DFT results

r²SCAN+rVV10 predicts that SrCaTiRuO6 (Pmmm) has a net magnetization of 0.1 μB/atom.
DFT (PBE) gives the (11-20) surface of TiMoN2 (P-3m1) (9.9 Å film) a DOS near EF (about ±0.2 eV) of 0.470 states/eV per atom.
DFT (PBEsol) predicts that a (100)-oriented surface of AlGa2PAs2 (No. 119) (5.9 Å thick film) has an E_surf of 0.8 J m⁻².
HSE03 predicts that Ag2As2S3TeSe2 (No. 8) has a calculated energy band gap of 0.6 eV.
PBE0@PBE predicts that the (11-20) surface of KNO3 (R3m) (5.5 Å film) has a calculated smallest direct gap of 6.344 eV.
DFT-LDA predicts that a (010)-oriented surface of PdPtTe4 (No. 12) (8.1 Å thick film) (remark: doubtful: it includes the strain energy of another functional's geometry) has an E_surf of 1.0 J m⁻².
r2SCAN meta-GGA predicts that a two-dimensional (2D) nanosheet of Pt4SeS7 (No. 156) (3-layer slab) (remark: doubtful) has an ionization potential (IP) of 5.7 eV.
DFT (PBE) gives Cd_Na in Li7NaO4 (No. 215) (site fraction 1/4) an a-axis lattice constant of 4.829 Å, a ⟨dNN⟩ (dopant site, 10-fold coordination) of 2.428 Å and a lattice volume change on a per-atom basis of 2.990 %.
DFT-LDA predicts that a two-dimensional (2D) nanosheet of Sn2SSe (No. 26) (2-layer slab) has a hole effective mass (harmonic mean over directions) of 0.206 m₀.
DFT (PBEsol) gives neutral In_Al (site 1 of 5) in Al5In2P6As (No. 8) (supercell of 42 atoms) a calculated largest gap near EF of 1.148 eV and a calculated HOMO-LUMO gap of 1.148 eV.
DFT (PBE) predicts that N_O (next to 4 Mg and 2 Zn) in ZnMg3O4 (No. 221) (with 6.25% nitrogen) has an a-axis lattice constant of 4.275 Å, a ⟨dNN⟩ (dopant site, 6-fold coordination) of 2.110 Å and a lattice volume change on a per-atom basis of 0.156 %.
DFT (PBEsol) predicts that TiAgRbO3 (No. 15) has a V/N of 16 Å³/atom.
PET-OMat-S+D3(BJ) (machine-learned potential) predicts that Zn3MgO4 (No. 156) has a V/N of 12 Å³/atom.
r²SCAN+SOC gives Se_Sb in In2PSb (No. 160) (site fraction 1/7) a DOS near EF (about ±0.4 eV) of 0.144 states/eV per atom.
r2SCAN meta-GGA gives CrVO3 (R3c) (remark: not the ground state) a maximum site-projected spin moment of 2.967 μB.
DFT (PBEsol) gives the (110) surface of PdNi3 (Pmmm) (4.1 Å film) a net magnetization of 0.6 μB/atom.